## C54 TiSi2 in Fddd, (111)-oriented surface, Si-terminated, with Si and Ti beneath
DFT-r2SCAN results
surface energy: 1.62 J/m²

## Nb0.238Mo0.762Si2 in P6222, random alloy
DFT-r2SCAN results
mean atomic volume: 13.6 Å³/atom

## tetragonal double perovskite GaSr2SbO6, H interstitial (H_i)
DFT-HSE06 results
(+/0) thermodynamic transition level above the valence band edge: 3.22 eV
(+/0) thermodynamic transition level below the conduction band edge: 0.01 eV

## V3ZnO8 in P1, (1-10)-oriented surface, O-terminated, with O and V beneath, from the bulk band edges
DFT-HSE06 results
CBM depth below vacuum: 6.01 eV

## PtScSi in Pnma, (001)-oriented surface, Sc-terminated, with PtSi beneath
DFT-r2SCAN results
surface energy: 2.08 J/m²

## BaAl2O7B2 in R32, substitutional N impurity at the O site (NO), 18f position, fractional coordinates 0.03, 0.57, 0.93, synthesis conditions most favouring the defect
r²SCAN with HSE06 band edges results
defect formation energy of the +1 charge state for EF at the valence band edge: 1.73 eV
defect formation energy of the 0 charge state for EF at the valence band edge: 2.69 eV
defect formation energy of the -1 charge state for EF at the valence band edge: 5.86 eV

## Mg6Se5S in C2/m, (10-1)-oriented surface, Mg6Se5S-terminated, with Mg6Se5S beneath
DFT-r2SCAN results
shift of the outer Mg atoms toward the vacuum, relative to the slab midplane: -0.14 Å
shift of the outer S atoms toward the vacuum, relative to the slab midplane: -0.03 Å
shift of the outer Se atoms toward the vacuum, relative to the slab midplane: 0.11 Å

## BaZn3B2O6F2 in P-3, (01-12)-oriented surface, ZnO2F-terminated, with O beneath, from the bulk band edges
DFT-HSE06 results
CBM depth below vacuum: 2.23 eV

## marcasite-type RuSb2, (010)-oriented surface, Sb-terminated, with Ru beneath
DFT-r2SCAN results
shift of the outer Sb atoms toward the vacuum, relative to the slab midplane: 0.06 Å

## Cu2AgPS4 in I-42m, (001)-oriented surface, terminated by a half layer of Cu, with 2 S beneath, from the bulk band edges
DFT-r2SCAN results
CBM depth below vacuum: 3.43 eV

## ZnCaSrSbAs in Cmc21, (010)-oriented surface, Sr-terminated, with As beneath, from the bulk band edges
r²SCAN+rVV10 results
CBM depth below vacuum: 1.21 eV

## 8H-SiC, substitutional P impurity at the Si site (PSi), 2b position, (x, y, z) = (1/3, 2/3, 0.38), growth chemical potentials giving the defect its lowest E_form
r²SCAN with HSE06 band edges results
remark: further charges may be stable
defect formation energy of the +1 charge state for EF at the valence band edge: -1.42 eV
defect formation energy of the 0 charge state for EF at the valence band edge: 1.18 eV

## Al2Ni6Tm3 in Im-3m, (211)-oriented surface, Tm-terminated, with Ni (out of 3 Ni), Ni6Al (out of Ni6Al2) and 2 Tm beneath and, on the other side, terminated by Al (out of Ni6Al2), with 2 Tm, 2 Ni (out of 3 Ni) and 2 Al beneath
DFT-r2SCAN results
mean surface energy γ: 1.89 J/m²
average isotropic surface stress (positive = tensile): 0.8 N/m

## Al2GaP3 in Cc, vacant P site (VP), on the 4a site, fractional coordinates 0.37, 0.42, 0.13
DD-RSH-CAM results
remark: further charges may be stable
(3+/+) thermodynamic transition level above the valence band edge: 0.46 eV
(3+/+) thermodynamic transition level below the conduction band edge: 1.98 eV
(+/−) thermodynamic transition level above the valence band edge: 1.55 eV
(+/−) thermodynamic transition level below the conduction band edge: 0.89 eV

## Cu3SmBa2O7 in Pmmm, (100)-oriented surface, Cu3O5-terminated, with Ba2SmO2 beneath and, on the other side, Ba2SmO2-terminated, with Cu3O5 beneath
DFT-r2SCAN results
mean surface energy γ: 1.39 J/m²
average isotropic surface stress (positive = tensile): 1.5 N/m

## h-BN in P63/mmc, B–Be complex (BN–BeB)
DFT-r2SCAN results
remark: B_N–Be_B(+3) may not be converged
metastable (3+/2+) thermodynamic transition level above the valence band edge: 0.82 eV

## FeTaP in Pnma
DFT-r2SCAN results
nearest-neighbour bond length d(Fe–P): 2.23 Å
nearest-neighbour bond length d(Ta–P): 2.56 Å

## SrCuScS3 in Cmcm, Sr on Cu's site, in the growth that favours it most
r²SCAN with HSE06 band edges results
defect formation energy of the +1 charge state for EF at the valence band edge: 3.36 eV
defect formation energy of the 0 charge state for EF at the valence band edge: 5.21 eV

## Cu0.75Ag0.25InSe2 in I-42d, random alloy
r²SCAN+rVV10 results
enthalpy of formation: -0.52 eV/atom

## orthopyroxene MgGeO3, substitutional Sb impurity at the Ge site (SbGe), Wyckoff 8c, x = 0.04, y = 0.73, z = 0.65
r²SCAN with HSE06 band edges results
300 K emission peak width (FWHM) for capture of a VBM hole by the 0 charge state: 0.79 eV

## Co3ZrB2 in R-3m, (10-11)-oriented surface, terminated by a half layer of Co, with 2 B beneath
DFT-r2SCAN results
shift of the outer Co atoms toward the vacuum, relative to the slab midplane: -0.26 Å

## anatase (TiO2), substitutional Fe impurity at the Ti site (FeTi)
DFT-HSE06 results
(2+/+) thermodynamic transition level above the valence band edge: 0.77 eV
(2+/+) thermodynamic transition level below the conduction band edge: 2.90 eV
(+/0) thermodynamic transition level above the valence band edge: 0.84 eV
(+/0) thermodynamic transition level below the conduction band edge: 2.84 eV
(0/−) thermodynamic transition level above the valence band edge: 0.96 eV
(0/−) thermodynamic transition level below the conduction band edge: 2.71 eV

## delafossite AlAgO2 in R-3m, Ag and Al on each other's sites, charge: 0
DFT-r2SCAN results
total energy change on exchanging the positions of two nearby atoms: 7.70 eV

## PtMgSr3O6 in R-3c, (01-12)-oriented surface, terminated by a half layer of SrMg, with O beneath
DFT-r2SCAN results
surface energy: 1.56 J/m²

## Cd2HgMgS4 in I-42m, vacant Cd site (VCd)
r²SCAN+rVV10 with HSE06 band edges results
number of unpaired spins in charge state +3: 1
number of unpaired spins in charge state +2: 0.00
number of unpaired spins in charge state 0: 0.00
number of unpaired spins in charge state -1: 1
number of unpaired spins in charge state -2: 0.00

## CuRbCl3 in C2/c, (100)-oriented surface, RbCl-terminated, with Cl beneath, from the bulk band edges
DFT-HSE06 results
CBM depth below vacuum: 4.01 eV

## In9Ni4Pr11 in Cmmm, (100)-oriented surface, terminated by 2 Pr, with Pr beneath
DFT-r2SCAN results
direction-averaged surface stress (tensile positive): 0.2 N/m

## stannite SnBeCu2S4, vacant Be site (VBe), at the defect's most favorable μ limit
r²SCAN with HSE06 band edges results
remark: further charges may be stable
defect formation energy of the -1 charge state for EF at the valence band edge: 1.44 eV
defect formation energy of the -2 charge state for EF at the valence band edge: 2.45 eV

## MgBeO2 in Pna21, (110) surface, ending in BeO over BeO, from the bulk band edges
DFT-r2SCAN results
ionisation energy: 7.77 eV

## scheelite HfGeO4, substitutional Al impurity at the Ge site (AlGe)
r²SCAN with HSE06 band edges results
number of unpaired spins in charge state +3: 0.00
number of unpaired spins in charge state 0: 1
number of unpaired spins in charge state -1: 0.00

## 2H delafossite CrCuO2, (10-11)-oriented surface, terminated by a half layer of Cr, with O beneath
r²SCAN+U results
calculated energy gap at the surface: 0.94 eV

## SnPt2Tb in P63/mmc, (0001)-oriented surface, terminated by a half layer of Pt, with Tb beneath
DFT-r2SCAN results
work function φ: 3.57 eV